DFT results

formula	space group	system	functional	remark	result
P42/nmc tetragonal ZrO<sub>2</sub>, Al on 18.8% of cation sites, compensating O vacancies on 4.69% of O sites	-	zero pressure, one Zr<sub>26</sub>Al<sub>6</sub>O<sub>61</sub> SQS	LDA	not checked against measurements; the tetragonal cell is distorted, and is tetragonal only on average	calculated band gap (counting any defect levels) 3.65 eV
Al,Nb co-doped antipolar orthorhombic Pbca HfO<sub>2</sub> with 6.25% Al and 6.25% Nb on the cation sites	-	zero pressure, one Hf<sub>28</sub>Al<sub>2</sub>Nb<sub>2</sub>O<sub>64</sub> SQS	HSE06 on r2SCAN+rVV10 geometries	not checked against measurements	calculated band gap (counting any defect levels) 4.61 eV
PtI3	C2/c	-	r2SCAN+rVV10//rev-vdW-DF2	on a k-mesh that can miss the band edges	calculated band gap 0.48 eV
wurtzite Al0.67Sc0.33N with Zn on 8.33% of the cation sites and O on 8.33% of the anion sites	-	stress-free, one quasi-random Al28Sc16Zn4N44O4 cell	HSE06	this method missed its lab check	calculated band gap (counting any defect levels) 4.19 eV
wurtzite AlN:Hf with 6.25% cation-site substitution and 2.08% of cation sites vacant for charge compensation	-	(0001) film, ε<sub>xx</sub> = ε<sub>yy</sub> = +3%, single SQS cell (Al<sub>44</sub>Hf<sub>3</sub>N<sub>48</sub>)	HSE06 on r2SCAN+rVV10 geometries	this method missed its lab check	calculated band gap (counting any defect levels) 3.78 eV
Ba-Nb co-doped m-ZrO<sub>2</sub> (P21/c), 3.12 cat% Ba and 6.25 cat% Nb	-	zero pressure, one Zr<sub>29</sub>Nb<sub>2</sub>BaO<sub>64</sub> SQS	r2SCAN	not checked against measurements	calculated band gap (counting any defect levels) 3.24 eV
polar orthorhombic (Pca21) Hf0.5Zr0.5O2 with Al on 6.25% of the cation sites and Ta on 6.25% of the cation sites	-	stress-free, one quasi-random Hf14Zr14Al2Ta2O64 cell, lowest unconstrained path found for polarization reversal in 32 formula units	HSE06 on r2SCAN+rVV10 geometries	-	calculated band gap (at the transition state) 5.52 eV
P21/c monoclinic phase of ZrO<sub>2</sub> with Er dopants at 18.8% of cation sites and charge-neutralizing O vacancies at 4.69% of sites	-	zero pressure, one Zr<sub>26</sub>Er<sub>6</sub>O<sub>61</sub> SQS	PBEsol	not checked against measurements; 4f levels left out	calculated band gap (counting any defect levels) 3.56 eV